| crystal | system | functional | remark | shortest interfacial O-Hf bond, adsorbate O to substrate Hf [Å] | shortest interfacial C-O bond, adsorbate C to substrate O [Å] | maximum adsorption-induced C–O bond length change [Å] |
|---|---|---|---|---|---|---|
| acetone adsorbed on amorphous HfO2 with 6.7 OH per nm² | coverage 0.84 per nm², intact | r2SCAN+rVV10 | one small patch, and a learned potential made the glass; a bond of the surface opens | 2.15 | 1.46 | 0.189 |